Simulation summary

## amorphous HfO2 surface with OH at an areal density of 6.7 nm⁻², I atom (bonded to C, and to Hf of the surface) of intact adsorbed EtI, surface coverage 0.84 nm⁻²
PBEsol ΔSCF on r²SCAN+rVV10 geometries results
remark: not checked against measurements; one small patch, and a learned potential made the glass
core-level I 3d5/2 binding-energy shift (relative to I bonded to C in gaseous EtI): -1.05 eV